Calculated properties

With r²SCAN + Landauer transport, we obtain for S at the Σ5 (310)[001] symmetric tilt grain boundary in fcc Cu (dopant on Cu site, 2.47 dopant atoms/nm²) (remark: this method missed its lab check on pure metals' clean boundaries) a specific resistance added to the clean boundary's of 0.3 fΩ m², a specific resistance of 0.454 fΩ m², a mean electron reflection probability of 34.2 % and a Landauer conductance per area of 0.7532 ×10¹⁵ S/m².

Calculations on the gas-phase dissociation SiF(OMe)2 → Si(OMe)2 + F with r²SCAN-D4//ωB97X-D3(BJ) (remark: not checked against measurements) yield a bond dissociation energy at 0 K of 4.78 eV.